| formula | case | method | remark | result |
|---|---|---|---|---|
| Al(iPr-amd)Cl adsorbed on Al-terminated θ-CuAl2(001) | iPr-amd: N,N'-diisopropylacetamidinate | rev-vdW-DF2 | - | minimum Al-Al bond length between adsorbate and surface 2.53 angstrom; shortest C-Al distance (adsorbate C, surface Al) 2.09 angstrom; shortest N-Al distance (adsorbate N, surface Al) 2.01 angstrom; d(Al–C) in the adsorbate 2.50 angstrom; max. C-C bond length (adsorbate) 1.53 angstrom; d(Al–N) in the adsorbate 1.96 angstrom |
| Al(CH$_3$)$_3$ on the Al-terminated (110) surface of Al$_3$Ta | - | rev-vdW-DF2 | some starts fell apart, so it may be short-lived | minimum Al-Al bond length between adsorbate and surface 2.63 angstrom; shortest Al-Ta distance (adsorbate Al, surface Ta) 2.87 angstrom; shortest C-Al distance (adsorbate C, surface Al) 2.21 angstrom; max. Al-C bond length (adsorbate) 2.21 angstrom |
| adsorbed Al(N(CH$_3$)$_2$)3I on the Al-terminated (110) surface of γ-TiAl | - | rev-vdW-DF2 | - | minimum Al-Al bond length between adsorbate and surface 3.10 angstrom; shortest N-Al distance (adsorbate N, surface Al) 2.06 angstrom; max. Al-N bond length (adsorbate) 2.01 angstrom; max. C-N bond length (adsorbate) 1.50 angstrom; d(Al–I) in the adsorbate 2.61 angstrom |
| Al(MeCp)I2 adsorbed on Al/Sc-terminated Al3Sc(111) | - | rev-vdW-DF2 | - | minimum Al-Al bond length between adsorbate and surface 2.58 angstrom; shortest Al-Sc distance (adsorbate Al, surface Sc) 3.19 angstrom; shortest C-Sc distance (adsorbate C, surface Sc) 2.65 angstrom; shortest I-Sc distance (adsorbate I, surface Sc) 3.05 angstrom; max. C-C bond length (adsorbate) 1.49 angstrom; d(Al–C) in the adsorbate 2.09 angstrom |